Calculated properties

## SrCu2Au3 in P6/mmm
r²SCAN results
interband ε2 (0.5 eV): 71
interband ε2 (0.75 eV): 27
interband ε2 (1 eV): 18
interband ε2 (1.25 eV): 13
interband ε2 (1.5 eV): 12
interband ε2 (2 eV): 7.1

## Zr-Ag-Au compound Zr₄AgAu₃ in No. 99
r²SCAN results
interband ε2 (3 eV): 14
interband ε2 (5 eV): 9.1

## Ta-Rh-Ga compound TaRhGa in No. 189
r²SCAN results
interband ε2 (0.5 eV): 22
interband ε2 (0.75 eV): 30
interband ε2 (1 eV): 22
interband ε2 (1.25 eV): 24
interband ε2 (1.5 eV): 27
interband ε2 (2 eV): 29

## Sc3MgCu4 in R-3m
r²SCAN results
interband ε2 (3 eV): 8.0
interband ε2 (5 eV): 9.3